Simulation summary

At the DFT-LDA level, tetragonal I6 Li1 Na1 O16 in #81 (+1.6% biaxial strain in the (100) plane) (remark: doubtful: the cells may differ in a second way, such as a distortion that only some of them made, so their differences needn't come from the stated change) shows a harmonic average of the effective mass of holes over crystal directions of 4.667 m₀.
According to r2SCAN meta-GGA, tetragonal F4 Li1 Mg1 Rb1 in #123 (at 4 GPa) (remark: doubtful) has a harmonic average of the effective mass of holes over crystal directions of 3.456 m₀.
According to DFT (PBEsol), orthorhombic Se3 Th1 Zn1 in #63 has a harmonic average of the effective mass of holes over crystal directions of 0.263 m₀.
According to DFT-LDA, rhombohedral Ga1 O3 Sc1 in #155 (on the lattice of ScAlO3) (remark: doubtful) has a harmonic average of the effective mass of holes over crystal directions of 2.422 m₀.
According to DFT (PBEsol), orthorhombic Au1 K1 Te5 in #72 has a harmonic average of the effective mass of holes over crystal directions of 0.358 m₀.
According to PW91, AlN in F-43m (-2% biaxial strain in the (111) plane) has a harmonic average of the effective mass of holes over crystal directions of 0.682 m₀, a total energy per atom referenced to zero strain of 13.63 meV atom⁻¹ and a mean in-plane stress (negative in compression) of -10.47 GPa.
At the r2SCAN+D3(BJ) level, monoclinic ordered WSe0.25S1.75 in #8 (-3% biaxial strain in the (100) plane) shows a harmonic average of the effective mass of holes over crystal directions of 0.820 m₀, a total energy per atom referenced to zero strain of 34.12 meV atom⁻¹ and a mean in-plane stress (negative in compression) of -10.26 GPa.
According to PBE+D3(BJ), Mo2S3Se in P3m1 (+2.4% shear strain between [11-20] and [0001]) has a harmonic average of the effective mass of holes over crystal directions of 0.784 m₀, a total energy per atom referenced to zero strain of 0.686 meV atom⁻¹ and a shear component of the stress tensor of 0.502 GPa.
According to DFT (PBEsol), ideal beta-cristobalite GeO2 (remark: doubtful) has a harmonic average of the effective mass of holes over crystal directions of 1.881 m₀.
According to DFT (PBE), orthorhombic Ba1 O6 Sr1 Zr2 in #25 (+0.75% biaxial strain in the (001) plane) (remark: doubtful) has a harmonic average of the effective mass of holes over crystal directions of 1.477 m₀.
At the vdW-DF2 level, HfO2 in C2/m (-0.8% biaxial strain in the (100) plane) shows a harmonic average of the effective mass of holes over crystal directions of 3.468 m₀, a total energy per atom referenced to zero strain of 1.516 meV atom⁻¹ and a mean in-plane stress (negative in compression) of -2.009 GPa.
At the rev-vdW-DF2 level, WMoSe4 in P-3m1 (at 3 GPa) shows a harmonic average of the effective mass of holes over crystal directions of 0.873 m₀.
According to r2SCAN meta-GGA, pyrargyrite (Ag3SbS3) in R3c has a harmonic average of the effective mass of holes over crystal directions of 0.501 m₀.
At the DFT (PBEsol) level, monoclinic ordered Ge0.1875Si0.8125 in #8 (-0.8% biaxial strain in the (001) plane) shows a harmonic average of the effective mass of holes over crystal directions of 0.193 m₀.
According to PBE+D3, orthorhombic F3 Mg1 Na1 in #62 (+4.5% uniaxial strain along [100], other dimensions held) (remark: doubtful) has a harmonic average of the effective mass of holes over crystal directions of 6.761 m₀.
At the RPBE level, Ba3ZrTi2O9 in P4mm (remark: doubtful) shows a harmonic average of the effective mass of holes over crystal directions of 1.234 m₀.
At the r2SCAN meta-GGA level, orthorhombic ordered In0.5Ga0.5P in #31 shows a harmonic average of the effective mass of holes over crystal directions of 0.213 m₀.
According to DFT-LDA, rhombohedral Bi1 In3 O6 in #146 (+2% biaxial strain in the (0001) plane, other dimensions held) has a harmonic average of the effective mass of holes over crystal directions of 2.420 m₀, a total energy per atom referenced to zero strain of 13.09 meV atom⁻¹ and a mean in-plane stress (negative in compression) of 7.536 GPa.
At the optB88-vdW level, tetragonal Mo1 O8 Pb2 W1 in #82 shows a harmonic average of the effective mass of holes over crystal directions of 1.562 m₀.
According to DFT (PBE), trigonal Ge2 Sb1 Te5 Y1 in #156 (at 2 GPa) has a harmonic average of the effective mass of holes over crystal directions of 0.105 m₀.
According to DFT (PBE), monoclinic Hf1 S2 Se2 Zr1 in #8 (+0.75% uniaxial strain along [001]) has a harmonic average of the effective mass of holes over crystal directions of 0.301 m₀.
At the DFT (PBEsol) level, LaLuAl2O6 in Imm2 (-1.5% biaxial strain in the (100) plane, other dimensions held) (remark: doubtful) shows a harmonic average of the effective mass of holes over crystal directions of 1.051 m₀.
At the optB86b-vdW level, trigonal K3 Na1 O6 Te2 in #147 shows a harmonic average of the effective mass of holes over crystal directions of 1.972 m₀.
At the DFT (PBEsol) level, tetragonal Ba1 Hf2 O6 Sr1 in #123 (-3% biaxial strain in the (110) plane) shows a harmonic average of the effective mass of holes over crystal directions of 1.176 m₀, a total energy per atom referenced to zero strain of 30.23 meV atom⁻¹ and a mean in-plane stress (negative in compression) of -11.88 GPa.
At the r2SCAN meta-GGA level, AlH3 in R-3c (-1% uniaxial strain along [0001]) (remark: doubtful) shows a harmonic average of the effective mass of holes over crystal directions of 1.525 m₀.
According to DFT (PBE), tetragonal Ge2 Hf1 O8 Zr1 in #82 (+0.5% uniaxial strain along [110]) (remark: doubtful) has a harmonic average of the effective mass of holes over crystal directions of 1.458 m₀.
According to DFT (PBEsol), rhombohedral Ga7 Te10 in #155 (at 4 GPa) has a harmonic average of the effective mass of holes over crystal directions of 1.029 m₀.
According to DFT (PBEsol), tetragonal Ba4 Hf1 O12 Sn1 Zr2 in #123 (remark: doubtful) has a harmonic average of the effective mass of holes over crystal directions of 1.169 m₀.
At the DFT (PBEsol) level, tetragonal Ba1 O6 Sn1 Ti2 in #123 (remark: doubtful) shows a harmonic average of the effective mass of holes over crystal directions of 0.826 m₀.
At the r2SCAN+rVV10 level, monoclinic Bi1 Sb1 Se3 in #8 shows a harmonic average of the effective mass of holes over crystal directions of 0.356 m₀.
According to rSCAN, HfTiO4 in I-4m2 has a harmonic average of the effective mass of holes over crystal directions of 2.671 m₀.
At the DFT (PBEsol) level, orthorhombic Hg1 S2 Se2 Zn3 in #38 (+2% biaxial strain in the (010) plane) shows a harmonic average of the effective mass of holes over crystal directions of 0.172 m₀, a total energy per atom referenced to zero strain of 5.558 meV atom⁻¹ and a mean in-plane stress (negative in compression) of 2.212 GPa.